First-principles data

| Formula | Symmetry | System | Theory | Mean density of states in a window of roughly ±0.2 eV centred on EF [states/eV per atom] | E_strain [meV/atom] | Average in-plane normal stress (+ tensile, − compressive) [GPa] |
|---|---|---|---|---|---|---|
| tetragonal ordered Pd₄Te₀.₅S₀.₅ | No. 81 | -2.4% biaxial strain in the (001) plane | DFT (r2SCAN) | 0.452 | 6.991 | -2.763 |